Task: estimate the transition-state theory on optB88-vdW//r²SCAN+rVV10 (no better than guessing on published processes) result for the initial uptake of (benzene)(1,3-cyclohexadiene)ruthenium with no inhibitor on bare Ru(0001) versus amorphous Al2O3 with 7.2 OH per nm² (precursor at 10 Pa) (remark: r2SCAN+rVV10 missed its lab check on sticking probabilities; first steps on ideal surfaces, not a film's selectivity; one patch of a glass that a learned potential made; the limits are for a further step that takes 1 s or no time; the slab has a lower form; this approach missed its lab check on selectivity; uptake on Al2O3 may be too low; uptake on Ru(0001) may be too high).
Answer: lower bound on log10(r_uptake on Ru(0001) / r_uptake on Al2O3) at 150 °C 4.5, lower bound on log10(r_uptake on Ru(0001) / r_uptake on Al2O3) at 250 °C 4.9, lower bound on log10(r_uptake on Ru(0001) / r_uptake on Al2O3) at 350 °C 5.1, upper end of the range of log10(rate on Ru(0001) / rate on Al2O3) for uptake at 150 °C 8.6, upper end of the range of log10(rate on Ru(0001) / rate on Al2O3) for uptake at 250 °C 10.6 and upper end of the range of log10(rate on Ru(0001) / rate on Al2O3) for uptake at 350 °C 12.0